crystal  symmetry  method  result
CrO24P6V3  R3, #146  r²SCAN+U  energy above the convex hull 36 meV/atom; density 3.01 g/cc
Ca2Ag5Zn4  Immm  r2SCAN  real part ε1 of the complex permittivity for 633 nm light -16; imaginary part of the dielectric function at 633 nm 12
Au12CuZn7  R-3, #148  r2SCAN  nearest-neighbour Cu–Au distance 2.61 Å; nearest-neighbour Au–Zn distance 2.65 Å
CaMg3  Cmcm, #63  r2SCAN  plasma frequency 5.00 eV; root-mean-square Fermi velocity 6.97 ×10⁵ m/s; ρ0λ product 14.3 ×10⁻¹⁶ Ω m²; minimum plasma frequency 4.52 eV; max. plasma freq. 5.25 eV; product of bulk resistivity and mean free path (ρ0λ) along the optimal axis 13.2 ×10⁻¹⁶ Ω m²